First-principles data

According to HSE06 on r2SCAN geometries, As on Si's site at the 30° Shockley partial in Si (space group Fd-3m) (Burgers vector 1/6⟨112⟩, line along ⟨110⟩, glide plane (111), core structure: glide set, with its core atoms paired along the line, one defect per 15.4 Å of line) (remark: the same calculation in r2SCAN missed its lab check) has a dislocation binding energy for a Fermi level 0.16 eV above the valence band maximum, positive if attractive of 0.12 eV and a dislocation binding energy for a Fermi level 1.11 eV above the valence band maximum, positive if attractive of 0.12 eV.

At the BEEF-vdW on rev-vdW-DF2 geometries level, an ordered monolayer of the alkyne C8H6 (R-C≡CH → RCC* + ½ H2, R = phenyl) on clean copper (111) surface (remark: this kind of calculation missed its lab check) shows a grafting density σ with minimum energy per molecule (σ = 3.64, 4.55 or 5.21) of 3.64 molecules/nm².

At the ωB97X-D3(BJ) level, gaseous TiOBr⁺ (singlet, cation of: bromooxotitanium) shows a zero-point energy of 0.114 eV.

According to CCSD(T)//ωB97X-D3(BJ), the gas-phase dissociation AlMe(NMe3) → AlMe + NMe3 (remark: not checked against measurements) has a dissociation energy at 0 K of 0.59 eV.

At the r2SCAN+rVV10 level, one H2O molecule in amorphous SiO2 network averaging 1/6 OH group per Si atom (model stoichiometry Si36O75H6) (transition state with closest guest–host pair H···O at 2.34 Å, in one cell's bottleneck centred 2.34 Å from the nearest atom of the glass without the guest) (remark: the glass is a bond-switching model; a lower path may be missing) shows a net molecular charge (Bader) of 0.00 e, a length of the molecule's longest bond of 0.966 Å, a maximum atomic displacement of the glass of 0.93 Å and a glass strain energy of 0.14 eV.

At the HSE06 on r2SCAN geometries level, a single Sr atom inserted into an amorphous SiCN:H network with 39 at.% H (averaged over the lowest-energy site in each cell) (remark: not checked against measurements; the glass is a bond-switching model; a charge between them is left out, as it didn't stay on the guest) shows a (2+/0) transition level above the valence band of 2.11 eV.

According to ωB97X-D3(BJ), gaseous Ge(OH)4⁺ (doublet, cation of: tetrahydroxygermane) has a zero-point energy of 1.494 eV.

According to rev-vdW-DF2, adsorbed C2H4 on Mo(321) has a nearest surface Mo distance from adsorbate C of 2.33 Å, a nearest surface Mo distance from adsorbate H of 2.09 Å, a longest C–H bond in the adsorbed species of 1.14 Å and an internal C-C bond length of the adsorbate of 1.52 Å.